Crystal, Space group, Case, Theory, Energy of formation [eV]
Ba3Ti3O6(BO3)2, P-62m, "neutral B vacancy, B-rich", DFT-r2SCAN, 8.4
YbFe2Si2, I4/mmm, "neutral Fe vacancy, Fe-rich", DFT-r2SCAN, 1.8
C2H5KN3O4PS, P-1, "neutral V_N defect, site 2i at 0.22 0.64 0.45, N-rich", r2SCAN+rVV10, 2.6
NbCrP, Pnma, "neutral V_Cr defect, Cr-rich", DFT-r2SCAN, 1.0
RbBF4, Pnma, "neutral V_Rb defect, Rb-rich", DFT-r2SCAN, 8.4
Na3SbSe3, P213, "neutral Sb vacancy, Sb-rich", r2SCAN+rVV10, 2.2
BaNb2V2O11, R-3m, "neutral v_V defect, V-rich", DFT-r2SCAN, 12.5
Ca3Al3SbSi2O14, P321, "neutral V_Si defect, Si-rich", DFT-r2SCAN, 12.6
CdInAsS, R3m, "neutral V_As defect, As-rich", r2SCAN+rVV10, 2.5
ordered InAs0.5P0.5, I-42d, "neutral V_P defect, P-rich", r2SCAN+rVV10, 2.9
MgHg4S5, I-4m2, "neutral Mg vacancy, Mg-rich", r2SCAN+rVV10, 5.3
Y3Ni6Al2, Im-3m, "neutral Y vacancy, Y-rich", DFT-r2SCAN, 3.4